DFT results

Within r2SCAN meta-GGA, an O atom (bonded to 1 In and 2 Ga; to 1 In, 2 Ga and 1 Zn without the defect; 2.90 Å from the defect) at an O vacancy holding two H (charge 0; as two H on metals; the missing O was bonded to 2 Ga and 1 Zn; nearest metals Ga at 1.8 Å, Ga at 2.4 Å, Zn at 2.6 Å, Ga at 3.0 Å and Ga at 3.6 Å) in amorphous In-Ga-Zn-O (In:Ga:Zn = 1:4:1) (remark: not checked against measurements; a learned potential made the glass; includes a lasting rearrangement of the glass; with the core hole its sign may differ) is found to have an initial-state O 1s binding-energy shift (relative to its element's mean in the defect-free film) of -0.35 eV and an initial-state O 1s binding-energy shift (relative to the same atom without the defect) of -0.06 eV.
Within HISS, Al on Si's site next to Zr on Si's site in alpha-quartz SiO2 (space group P3221) (net spin 2 μB at charge +1 and 1 μB at charge 0, in a metastable form at charge 0) (remark: it has rearranged away from the named sites; the same atoms are lower as another defect; from an extrapolated curve; such values missed their lab check) is found to have a relaxation energy (charge +1, from the geometry of charge 0) of 2.86 eV.
An O atom (bonded to 3 In and 1 Ga; 2.87 Å from the defect) at an O vacancy with one H 4.1 Å away (charge -1; as H on metal; the missing O was bonded to 3 In and 1 Ga; the metals nearest to the vacant site are In at 1.6 Å, In at 1.7 Å, In at 2.5 Å, In at 3.3 Å and In at 3.4 Å) in amorphous In-Ga-Zn-O (In:Ga:Zn = 4:1:1) was studied in r2SCAN meta-GGA (remark: such values missed their lab check; a learned potential made the glass; it may ionize in a larger cell; metals trap two of the electrons, and in HSE06 such forms are almost never as stable as charge +1), where its quadrupole coupling C_Q of ¹⁷O equals -1.92 MHz and its field-gradient asymmetry η equals 0.73.
Within r2SCAN meta-GGA, copper at the coherent interface between Rh(111) and Ru(0001) (0.75 nm² of interface per solute atom, supercell with 1:1 surface cells, rotation angle 0°, in-plane strains in Ru of -0.6% and -0.6%) (remark: not checked against measurements; an idealized interface, with no sites tried inside the Ru; the host has moments that may be an artifact; the conductor would break within itself first) is found to have a free-surface segregation energy from a substitutional site in bulk Rh (negative if bound) (solute on the Rh fracture surface) of -0.36 eV.
Within DFT-LDA, monoclinic P21/c HfO2 with 6.25% cation-site Gd doping and 1.56% of O sites vacant for charge compensation (Hf30Gd2O63 SQS supercell, one configuration, matched to the polar phase's (001) plane at +3% biaxial strain, own lowest-energy orientation) (remark: not checked against measurements) is found to have an energy relative to the polar Pca21 film of -103.7 meV per formula unit.
Within HSE06 ΔSCF on r2SCAN+rVV10 geometries, a C atom (in C10H14IrO4; bonded to O and 2 C; C-O 1.25 Å, C-C 1.42 to 1.52 Å; one of 2 alike) of the adsorbed product of the step O-H* + Ir(acac)3 → O-Ir(acac)2* + Hacac on hydroxylated α-Al2O3(0001) termination with 15.3 μ-OH/nm² (adsorption density 0.73 nm⁻²) (remark: not checked against measurements; the product may have lower forms) is found to have a core-level C 1s binding-energy shift (relative to C bonded to O and 2 C in gaseous Ir(acac)3) of -1.35 eV.
As_i in wurtzite beryllium oxide (space group P6_3mc) (defect charge +3, conc. 1E20 cm-3, w/o free-carrier scattering, directional avg.) was studied in PBEsol (partly with r2SCAN force constants) + T-matrix and Boltzmann transport (remark: the same calculation in r2SCAN missed its lab check on dopants that give free carriers; the defect's scattering is probably a little low), where its lattice thermal conductivity at 200 K equals 123 W/(m K), its lattice thermal conductivity at 400 K equals 84.9 W/(m K) and its lattice thermal conductivity at 600 K equals 68.1 W/(m K).
Within HSE06 hybrid DFT, the Ti_Hf–Zr_Hf pair in monoclinic hafnium oxide (space group P2_1/c) (charge -1, spin 1/2, about C1 symmetry, nucleus: Zr with 7 O at 2.03 to 2.29 Å, part of the defect, 3.85 Å from the atom with the most spin) (remark: hardly checked against measurements for such a metal; the isotropic part lacks core polarization) is found to have an axial ⁹¹Zr hyperfine coupling b (A∥ = a + 2b) of -0.24 MHz.
Within harmonic transition-state theory on r2SCAN+rVV10//rev-vdW-DF2, the reaction ScCp2Cl* → Sc(cyclo[CCHCHCHCH])CpCl* + H* on Al/Sc-terminated Al3Sc(111) precovered with 10.3 H per nm² (surface cell area 2.03 nm²) (remark: the same calculation in rev-vdW-DF2 missed its lab check on clean surfaces' barriers; may be too fast, as any rise to the separated fragments isn't counted) is found to have a log10 of the forward rate constant in s⁻¹ (200 °C) of 0.5, a log10 of the forward rate constant in s⁻¹ (300 °C) of 2.6 and a log10 of the forward rate constant in s⁻¹ (400 °C) of 4.0.
An O atom (bonded to 2 In and 1 Zn; 2.71 Å from the defect) at an O vacancy (charge 0; the missing O was bonded to 3 In and 1 Zn; nearest metals In at 1.7 Å, Zn at 1.8 Å, In at 2.1 Å, In at 2.6 Å and Zn at 3.5 Å) in amorphous In-Ga-Zn oxide (In:Ga:Zn = 2:1:2) was studied in LAK on r2SCAN geometries (remark: such values missed their lab check; a learned potential made the glass), where its quadrupole coupling C_Q of ¹⁷O equals 5.15 MHz.
Within r2SCAN meta-GGA, an extra W atom in amorphous W2C (relaxed from the largest voids, mean over sites) (remark: this method missed its lab check; a learned potential made the glass; the glass settled further at some sites; an estimate, as the glass settled further at some sites; a lower path may be missing; some hops don't start from their lowest state; single hops understate the barrier to diffusion) is found to have a solution energy at the easiest hop's saddle (against bulk W) of 3.18 eV.
a free-standing (-111) film of 6 cation layers cut from monoclinic (P21/c) Hf0.5Zr0.5O2 (Hf and Zr in alternate planes, bare, doped with 1 Mg for Hf and 1 O vacancy per 44 Å² cell, dopants in the second cation layer) was studied in LDA on r2SCAN+rVV10 geometries (remark: not checked against measurements; includes a move of the O vacancy to the surface), where its solution energy (taking up rock-salt MgO and giving off monoclinic HfO2) equals 1.284 eV per Mg and its change on doping in the vacuum-level step (face near the dopants minus far face) equals -0.66 eV.
V_O defect in the interface region of a-Y2O3 on a-SiO2 (in a-Y2O3 2.7 Å from interface 1, at a site bound to 4 Y, Fermi energy at the a-Y2O3 valence-band edge, against the isolated O2 molecule) was studied in HISS (remark: one site in one model; a nearby site is lower; a lower state of another sort isn't counted; not checked against measurements), where its formation energy (charge +1) equals 2.53 eV.
Hg_Zr in monoclinic zirconia (charge -1, spin 1/2, about C1 symmetry, nucleus: O with 2 Zr at 2.08 to 2.11 Å and 1 Hg at 2.20 Å, with the most spin) was studied in r2SCAN on HSE06 geometries (remark: this charge is never the stable one; in a test radical the isotropic part was over 25% off the all-electron value), where its isotropic ¹⁷O hyperfine coupling a equals -63.0 MHz and its axial ¹⁷O hyperfine coupling b (A∥ = a + 2b) equals -51.6 MHz.
A C atom (bonded to 2 H, C and P) of intact adsorbed BuPO3H2 on clean (110) surface of molybdenum (adsorption density 0.65 nm⁻²) was studied in RPBE ΔSCF on r2SCAN+rVV10 geometries (remark: not checked against measurements; a charge-transfer final state, so the main line may lie higher), where its core-level C 1s binding-energy shift (relative to C bonded to 2 H, C and P in gaseous BuPO3H2, after adding the adsorbate-free surface's work function) equals -0.22 eV.
Within harmonic transition-state theory on rev-vdW-DF2, the reaction CCHCC(O)CH2CH2CC* → CH2C(O)CCHC* + CH2CC* on Ir(100) (remark: this method missed its lab check on barriers) is found to have a log10 of the forward rate constant in s⁻¹ (200 °C) of -0.3, a log10 of the forward rate constant in s⁻¹ (300 °C) of 2.2, a log10 of the forward rate constant in s⁻¹ (400 °C) of 4.1 and a log10 of the backward rate constant in s⁻¹ (300 °C, per site at unit coverages) of 0.1.
Within HSE06 on r2SCAN geometries, a Ga atom (bonded to 4 O; to 5 O without the defect; 3.38 Å from the defect) at an O vacancy (charge 0; the missing O was bonded to 1 In and 2 Ga; nearest metals In at 1.5 Å, Ga at 1.9 Å, In at 3.2 Å, Ga at 3.2 Å and Ga at 3.4 Å) in amorphous In-Ga oxide (In:Ga = 2:1) (remark: such values missed their lab check; a learned potential made the glass; includes a lasting rearrangement of the glass; the sign means little, as η is near 1) is found to have a quadrupole coupling C_Q of ⁷¹Ga of -19.8 MHz.
An In atom (bonded to 5 O; 3.85 Å from the defect) at interstitial H (charge -1; as H on metal; nearest metals In at 1.7 Å, In at 2.0 Å, In at 3.1 Å, In at 3.5 Å and Ga at 3.7 Å) in amorphous In-Ga-Zn-O (In:Ga:Zn = 10:1:1) was studied in r2SCAN meta-GGA (remark: not checked against measurements; a learned potential made the glass; usually not the lowest form at this charge; without the cell's charged background, about 0.2 eV higher per unit of positive charge; with the core hole its sign may differ), where its initial-state In 1s binding-energy shift (relative to its element's mean in the defect-free film) equals 0.28 eV and its initial-state In 1s binding-energy shift (relative to the same atom without the defect) equals 0.02 eV.
Within BEEF-vdW on rev-vdW-DF2 geometries, an ordered monolayer of the amine C10H6F17N (R-NH2 → RNH2*, R = 1H,1H,2H,2H-perfluorodecyl) on bare MgO(100) surface (areal density 2.84 nm⁻², 1-molecule supercell) (remark: not checked against measurements) is found to have a reaction energy per molecule (from the uncoated surface and the gas, negative if favourable) of -1.38 eV.
Co at the coincidence interface of Ir(111) with bcc Ta(110) (0.77 nm² of interface per solute atom, supercell with 6:5 surface cells, rotation angle 19.5°, in-plane strains in Ta of 0.8% and -1.3%) was studied in r2SCAN meta-GGA (remark: not checked against measurements; an idealized interface, with no sites tried inside the Ta; the conductor would break within itself first), where its free-surface segregation energy from a substitutional site in bulk Ir (negative if bound) (solute on the Ta fracture surface) equals 0.15 eV.
Si3Ge:Ga (P-4m2, [Ga] = 1.9×10²⁰ cm⁻³, 1.56% of Ge sites) (neutral dopants arranged periodically in an ordered alloy, fixed undoped r2SCAN cell, without spin-orbit interaction) was studied in TASK on r2SCAN geometries (remark: not checked against measurements), where its shift of the valence band edge on doping (aligned at the host's cores) equals 0.048 eV, its spectral weight kept by the valence band edge equals 94 %, its share of the valence band edge on Ga equals 2.0 %, its shift of the conduction band edge on doping (aligned at the host's cores) equals 0.019 eV, its spectral weight kept by the conduction band edge equals 99 % and its share of the conduction band edge on Ga equals 0.4 %.
Within r2SCAN meta-GGA, MgAl2O4 (magnesium aluminate) (space group Fd-3m) (spinel structure, sheared along [-1-12] on (111), with the other stress components free to relax) is found to have a strain energy (at 21% shear strain) of 113.0 meV/atom.
Bi replacing Co at the 1/3⟨11-20⟩(0001) edge dislocation in Co (cobalt) (space group P6_3/mmc) (dislocation with 1/3⟨11-20⟩ Burgers vector on the (0001) slip plane, line parallel to ⟨1-100⟩, supercell length 8.7 Å per defect along the line) was studied in RPBE, where its distance from Bi to its nearest atom (at the core) equals 2.59 Å, its Löwdin charge of Bi (at the core) equals -0.41 e, its Hirshfeld moment of Bi (at the core) equals 0.07 μB, its distance of its best site from the core's centre equals 2.2 Å and its excess Voronoi volume of its best site in the clean core equals 5.4 %.
Within HISS, a-In-Si-O (In:Si = 5:1) containing an H_i defect (N = 155 atoms, sample 4, EF − E_CBM = 0, with respect to ½H2) (remark: a learned potential made the glass; not checked against measurements) is found to have a formation energy at the most stable site (charge +1) of -0.91 eV and a formation energy at the most stable site (charge -1, counting only the hydride at -1) of 0.38 eV.
interstitial Ge in amorphous Zr2Al2O7 (charge +2 e, most stable site in each amorphous cell, cell-averaged) was studied in r2SCAN meta-GGA (remark: this method missed its lab check; a learned potential made the glass), where its distance from Ge to its nearest atom equals 1.90 Å.
a 5-atom Sn cluster on Si(100)-(2×1):H with one H on each dimer atom (lowest total energy among the structures sampled, no cluster-surface reaction) was studied in GGA-PBEsol (remark: the same calculation in r2SCAN+rVV10 missed its lab check; rests on an intact structure that is metastable against reacting with the surface; the program warned about an electronic state), where its binding energy per atom against free atoms (positive if bound) equals 2.78 eV.
Within r2SCAN molecular dynamics, the recoil ejection of Cl from the surface of Si0.5Ge0.5(100)-(2×1), with one H on each dimer atom, then modified (H replaced by Cl: 0.8 per nm²) (kick along the outward normal to the Cl atom, which has 1 Cl-Si bond to the surface and is outermost, 1.22 nm² cell at 0 K, one trajectory after a recoil of 4.978 eV) is found to have a magnetic moment within the Cl's atomic spheres (at 10.2 fs) of 0.00 μB, a magnetic moment within the Cl's atomic spheres (at 22.52 fs) of 0.00 μB, a magnetic moment within the Cl's atomic spheres (at 35.72 fs) of 0.00 μB, a magnetic moment within the Cl's atomic spheres (at 53.32 fs) of 0.30 μB and a magnetic moment within the Cl's atomic spheres (at 77.52 fs) of 0.43 μB.
The Y_Hf–Vac_O pair in hafnon (hafnium silicate) (charge +1, atom: Hf with 7 O at 2.05 to 2.38 Å, 2.4 Å from the defect) was studied in r2SCAN ΔSCF (remark: such values missed their lab check, which had only other elements; the frozen core may make Hf's shifts 10 to 20% too large), where its core-level Hf 4f binding-energy shift (relative to the perfect crystal) equals 0.52 eV, its initial-state part of the Hf 4f shift (relative to the perfect crystal) equals 0.48 eV and its final-state (screening) part of the Hf 4f shift (relative to the perfect crystal) equals 0.04 eV.
Within optB88-vdW//rev-vdW-DF2, the reaction SiH2Cl2* → SiHCl2* + H* on Si-terminated C54-TiSi2(111) precovered with 3.9 (Cp) per nm² (surface cell area 1.82 nm²) (remark: the same calculation in rev-vdW-DF2 missed its lab check on clean surfaces' barriers; the layer has a lower arrangement that the search missed; the barrier may be too high, as the path starts above the reactants' lowest state; the surface itself rearranges; the layer rearranges into a higher form than its reference, and a lower one may exist; the saddle is mainly another motion than the bond's breaking) is found to have an activation barrier from the adsorbed reactant of 0.95 eV and an energy of the transition state relative to the gas-phase reactant of 0.47 eV.
Si-terminated TaSi2(10-12) with subsurface interstitial F (adsorbate density 4.9 F nm⁻² (5/cell), lowest-energy position of the weakest-bound atom for depths from 2.15 to 4.3 Å, remaining adsorbates on the surface) was studied in RPBE on rescaled rev-vdW-DF2 geometries (remark: the same calculation in rev-vdW-DF2 missed its lab check on pure metals; a host atom moved far off its site), where its energy relative to F on the surface equals 3.95 eV.
Within HSE06 on r2SCAN geometries, an O atom (neighbours Zn at 1.93 Å (which has 3 O), Zn at 1.93 Å (4 O), Zn at 1.99 Å (4 O), Zn at 2.17 Å (4 O); 3.57 Å from the defect) at an O vacancy holding one H (charge 0; as H on metal; the missing O was bonded to 1 In and 2 Zn; nearest metals Zn at 1.6 Å, In at 2.1 Å, Zn at 2.3 Å, In at 2.9 Å and Zn at 3.4 Å) in amorphous In-Zn oxide (In:Zn = 1:1) (remark: not checked against measurements; a learned potential made the glass; this form is never the stable one in HSE06) is found to have an isotropic ¹⁷O hyperfine coupling of -36.0 MHz, a principal ¹⁷O hyperfine value (smallest in size) of -21.9 MHz, a principal ¹⁷O hyperfine value (middle in size) of -22.0 MHz and a principal ¹⁷O hyperfine value (largest in size) of -64.1 MHz.
A surface N atom (bonded to 2 H and 3 Ti; donating 2 H bonds to O; 0.1 Å above the adsorbate-free surface's top heavy atom) beside reacted MeSO3H (split into CH3O3S (with no bond to the surface) and H (on N)) on NH/TiN(111) (1 ML, bulk-continuation N sites) (adsorption density 1.08 nm⁻²) was studied in r2SCAN ΔSCF on r2SCAN+rVV10 geometries (remark: its lab check passed, but had no case like this; an idealized termination; other products may be lower), where its core-level N 1s binding energy (from the Fermi level, calibrated to one measured line) equals 397.69 eV, its core-level N 1s binding-energy shift (relative to the substrate's own line) equals 0.47 eV, its initial-state part of the N 1s shift (relative to the substrate's own line) equals -0.62 eV and its final-state (screening) part of the N 1s shift (relative to the substrate's own line) equals 1.09 eV.